DFT results

With HSE06 with independent particles, we obtain for thortveitite (Sc2Si2O7) a HSE06 Abbe number of 57.3, a HSE06 high-frequency dielectric constant in the independent-particle approximation of 3.01 and a HSE06 absorption coefficient at 248 nm of 0 per μm.
Calculations on cubic Mg3NiO4 (Pm-3m, No. 221) with HSE06 with independent particles yield a HSE06 Abbe number of 42.8, a HSE06 high-frequency dielectric constant in the independent-particle approximation of 3.25 and a HSE06 absorption coefficient at 248 nm of 0 per μm.